Computed values

formula & symmetry & method & electron density of states mass [m_e] & effective density of conduction states at 300 K [per cm³] & distance to the next conduction band [eV] & hole mass [m_e] & hole density of states mass [m_e] & effective density of valence states at 300 K [per cm³] \\
\hline
LuAgCs$_2$Cl$_6$ & Fm$\bar{3}$m & r2SCAN+rVV10 & 0.37 & 5.5e+18 & 0.60 & 1.2 & 8.9 & 6.7e+20 \\
HfCuNaSe$_3$ & Pnma & r2SCAN meta-GGA & 1.5 & 4.6e+19 & 0.00 & 0.86 & 2.1 & 7.9e+19 \\